compound	space group	case	method	remark	result	experiment
trigonal YZn2Si2	P-3m1, #164	-	PBE	doubtful: it includes the strain energy of another functional's geometry	ΔHf -0.28 eV/atom	-
antifluorite dilithium telluride	-	at 1 GPa	PBE	-	electron band mass 0.35 m0	-
wurtzite SiGe	P63mc	-	HSE06	-	calculated E_gap 1.04 eV	Si0.5Ge0.5 (alloy, amorphous): optical gap 1.43 eV (film, hydrogenated a-Si,Ge:H, about 50 at.% Ge, magnetron sputtered, Tauc plot)
ZrTi3V2N6	Pmm2	-	PBEsol	-	ΔHf -1.65 eV/atom	-
Y3AlO6	R3	-2.4% uniaxial strain along [11-20]	PET-MAD-S 1.6 (machine-learned potential)	-	E(ε) − E(0) 4.593 meV atom⁻¹; uniaxial stress (+ tensile, − compressive) -4.660 GPa	-
zirconium nickel stannide half-Heusler	-	+2% biaxial strain parallel to (001), zero out-of-plane strain	PBEsol	without LO-TO splitting	highest phonon wavenumber at q = 0 (without LO–TO splitting) 216 cm⁻¹	-
tetragonal Sr3GaNbO7	I4mm, #107	-	PBE	doubtful: it includes the strain energy of another functional's geometry	ΔHf -2.75 eV/atom	-
BiInO3	C2/m	-	vdW-DF-cx	-	ΔHf -1.41 eV/atom	-
monoclinic CaZrPd4P4	C2/m, #12	(100) in-plane biaxial strain of -1%	LAK	-	density of states within about 0.2 eV of the Fermi energy 0.304 states/eV per atom	-
monoclinic Hf2Ti3VN6	Cm, #8	-	SevenNet-0 (machine-learned potential)	-	ΔHf -1.65 eV/atom	-
B1 indium mononitride	-	in the HfN lattice	LDA	-	calculated Eg (direct) 2.264 eV	unstrained InN (wurtzite, P63mc): band gap 0.7 eV (298 K, approximate)
CsCl-type AlRu	-	-	PBE	-	K0 205 GPa	bulk modulus 208 GPa
triclinic YSc2In2N5	P-1, #2	-	PBE0+D3(BJ)-ATM	-	calculated E_gap 3.30 eV	-
CuAu-ordered GaP0.5As0.5	-	-	PBE+SOC	-	minimum optical phonon frequency ω_min at the Γ point (imaginary modes negative) 88.23 cm⁻¹	-
trigonal ordered In0.5Sc0.5N	P3m1, #156	-	PBE	doubtful	harmonic mean of the directional hole effective masses 0.598 m0	-
Mn2FeCo	P4/mmm	-	PBEsol	-	calculated E_gap 0.00 eV	-